Computed values

## Ca2CrO3Cl (space group P4/nmm)
r²SCAN+rVV10 results
lowest optical-branch frequency at the BZ center (negative for an imaginary mode): 59.39 cm^-1